DFT results

Compound & Space group & Case & Functional & Incompressibility [GPa] & expt. \\
\hline
cubic carbon (C) & Fd-3m & at 6 gigapascals & GGA-PBEsol & 472 & C (diamond, Fd-3m) at ambient pressure: bulk modulus = 442 GPa (isothermal) \\